Compound	Symmetry	Method	Shortest Si–O distance [Å]	Shortest Al–O distance [Å]	Shortest Fe–O distance [Å]	Shortest Zr–O distance [Å]	Shortest Ca–O distance [Å]
Ca₃FeAlZr₂SiO₁₂	I4̄2d, No. 122	r²SCAN+U	1.64	1.78	1.88	2.06	2.37